r2SCAN+U run on Ba3Ti4O9 (C2) finished: mass per unit volume = 5.73 g/cm3, energy relative to the most stable decomposition products = 57 meV/atom
HSE06 (on a learned potential's structures, which DFT didn't relax again where its forces were small, with any size correction from that potential's own relaxations, and in HSE06's lattice) run on Zn2Ge3O8 (P4_332) finished: HSE06-calculated migration energy Em for 3D diffusion of H_i = 1.493 eV
r²SCAN run on Ca2Pt2Pb (Fdd2) finished: cell volume per atom = 23 Å³ per atom
r²SCAN run on A-site-ordered perovskite TmCu3Mn4O12, neutral O vacancy (V_O) (remark: 4f moments left out) finished: M_tot(with vacancy) − M_tot(pristine) = 2 μB
a search for surface states (r2SCAN) run on Ag2HgGeSe2S2 (Pc) finished: theoretical energy range of the band gap covered by surface states = 0.12 eV, theoretical in-gap extent of occupied surface states above the bulk VBM = 0.12 eV, theoretical extent of unoccupied surface states into the band gap = 0.00 eV
HSE06 run on RbBO2 (R-3c) finished: theoretical band gap = 5.7 eV
r2SCAN+D4 run on BiSb3Te3 (R-3m) finished: formation enthalpy = -0.1 eV per atom
r²SCAN run on Rh16Pt7Ge (Cm), (201) surface finished: surface formation energy = 2.4 J/m^2
r²SCAN run on ErNiSn (Pnma), (210) surface, no spin finished: electron work function = 3.7 eV
HSE06 run on spinel ZnCr2O4 finished: theoretical minimum direct band gap = 4.61 eV
r²SCAN run on TaV2C (Cmcm), dilute Cl dopant finished: C-site substitutional solution enthalpy of Cl = 0.67 eV, solution energy of Cl on the C site at saturation = 3.21 eV, relaxation volume of Cl on the C site = 7.1 Å^3
r2SCAN+rVV10 run on SrPt4Bi12 (Im-3) finished: magnetization M = 0.0 μB/atom
HSE06 run on Sc2GeTe4 (C2/m) finished: theoretical minimum direct band gap = 1.48 eV
r²SCAN run on LaCuW2O8 (P-1) finished: mass per unit volume = 7.10 g/cm3, energy relative to the most stable decomposition products = 13 meV/atom, E_coh per atom = 6.34 eV per atom
RPBE run on Ni4Pb3Si (P2_1/m), (001) surface (remark: relaxed again to a volume 8% larger than its try's) finished: RPBE adsorption energy of H = 0.10 eV
r2SCAN+rVV10, quasi-harmonic to first order run on Zr10In3Sn3 (P-62m) finished: r²SCAN orientation-averaged coefficient of linear thermal expansion at 300 K = 8.2 10⁻⁶/K, linear thermal expansivity α averaged from 300 K to 1000 K using the r2SCAN meta-GGA = 8.6 10⁻⁶/K, thermodynamic Gruneisen parameter γth at T = 300 K from the r2SCAN meta-GGA = 1.51, isochoric temperature derivative of pressure at 300 K from r2SCAN = 2.68 MPa/K